Calculations on H trapped at a vacancy of Al in NbAl3 in I4/mmm (the lowest of the inequivalent Al sites, H next to 2 Nb and 2 Al) with r2SCAN (remark: not checked against measurements; it has a very soft mode at the vacancy, so its vibrations are rough) yield a vacancy trapping energy of interstitial hydrogen with zero-point correction (positive when trapping is favorable) of 0.90 eV.

With r2SCAN+rVV10 on rescaled r2SCAN geometries, we obtain for one H atom captured by the Ta monovacancy in ditantalum nitride (Ta2N) in P-31m (hydrogen with 3 Ta and 1 N in its coordination shell) (remark: not checked against measurements) an interstitial H–vacancy binding energy without zero-point correction (positive = attractive) of 0.73 eV and a H–vacancy binding energy (relative to interstitial H, positive for attraction, with r2SCAN ZPE correction) of 0.66 eV.

With RPBE on rescaled r2SCAN geometries, we obtain for one H atom captured by the Ti monovacancy in titanium carbide (TiC) in Fm-3m (H coordinated to 5 Ti, host C in off-lattice positions) (remark: not checked against measurements; the lone vacancy reconstructs, with host C displaced off the lattice sites) an interstitial H–vacancy binding energy without zero-point correction (positive = attractive) of 1.63 eV and a H–vacancy binding energy (relative to interstitial H, positive for attraction, with r2SCAN ZPE correction) of 1.77 eV.